DFT results

r2SCAN run on Nd₄Ni₇In₈ (space group No. 65) finished: shortest Ni–Ni distance = 2.38 angstrom, shortest Ni–In distance = 2.47 angstrom, shortest Nd–Ni distance = 2.82 angstrom
r2SCAN run on Sr2Rh4PtSn3 (space group P-4m2) finished: shortest Rh–Sn distance = 2.62 angstrom, shortest Rh–Pt distance = 2.63 angstrom, shortest Sr–Rh distance = 3.40 angstrom